DFT results

Ge₂LiN₃ (space group Cmc2₁)
functional: r2SCAN
volume: 11.1 Å³/atom